{"compound": "TiRu₂AgAl₂", "space_group": "No. 65", "method": "PET-OMat-S (machine-learned potential)", "volume per atom [Å3/atom]": 14.6}
{"compound": "Ba₂Ga₃Si", "space_group": "No. 191", "system": "(112̄0) in-plane biaxial strain of -3%", "method": "optPBE-vdW", "volume per atom [Å3/atom]": 27.1}
{"compound": "ordered Ga₀.₇₅Al₀.₂₅Sb", "space_group": "No. 215", "method": "WC", "volume per atom [Å3/atom]": 28.7}
{"compound": "In4P2AsSb", "space_group": "P-4m2", "method": "PBEsol", "volume per atom [Å3/atom]": 28.2}
{"compound": "ordered GaP₀.₂Sb₀.₈", "space_group": "No. 160", "method": "r²SCAN", "volume per atom [Å3/atom]": 27.1}
{"compound": "AgScO2", "space_group": "R-3m", "method": "PBEsol", "volume per atom [Å3/atom]": 15.8}
{"compound": "In2AsP", "space_group": "P4/mmm", "method": "LDA", "volume per atom [Å3/atom]": 21.0}
{"compound": "ordered In₀.₅Ga₀.₁₂₅Al₀.₃₇₅P", "space_group": "No. 119", "method": "PBEsol", "volume per atom [Å3/atom]": 22.7}